Computed values

We ran r²SCAN on HSE06 geometries on B on Ge's site next to a vacancy of Si in zinc-blende SiGe (F-43m) (an ordered alloy, charge -1, spin 1, about C3v symmetry) (remark: the ground state is unsure) and found that its N↑ − N↓ summed over all B atoms is 0.00 electrons, its N↑ − N↓ summed over all Ge atoms is 1.32 electrons and its N↑ − N↓ summed over all Si atoms is 0.68 electrons. We ran DD-PBE0 on HSE06 geometries on a B(Si) center in α-quartz SiO2 (charge 0, spin 1/2, about C1 symmetry) and found that its N↑ − N↓ summed over all B atoms is 0.00 electrons, its N↑ − N↓ summed over all O atoms is 1.00 electrons and its N↑ − N↓ summed over all Si atoms is 0.00 electrons. We ran DD-PBE0 on HSE06 geometries on B on Si's site next to B on Si's site in 4H-SiC (P63mc) (4H polytype, charge -1, spin 1/2, on the hexagonal site of Si and the hexagonal site of Si, about C1 symmetry) and found that its N↑ − N↓ summed over all B atoms is 0.04 electrons, its N↑ − N↓ summed over all C atoms is 0.89 electrons and its N↑ − N↓ summed over all Si atoms is 0.07 electrons. When C on B's site in BN (F-43m) (charge 0, spin 1/2, about C3v symmetry) is calculated with r²SCAN on HSE06 geometries (remark: this charge is never the stable one), the N↑ − N↓ summed over all B atoms is 0.20 electrons, the N↑ − N↓ summed over all C atoms is 0.55 electrons and the N↑ − N↓ summed over all N atoms is 0.25 electrons. When a B(Si)-V(N) pair in beta-Si3N4 (charge +1, spin 1/2, on the N site with 3 Si at a mean 1.73 Å, about Cs symmetry) is calculated with r²SCAN on HSE06 geometries (remark: this charge is never the stable one), the N↑ − N↓ summed over all B atoms is 0.01 electrons, the N↑ − N↓ summed over all N atoms is 0.34 electrons and the N↑ − N↓ summed over all Si atoms is 0.64 electrons.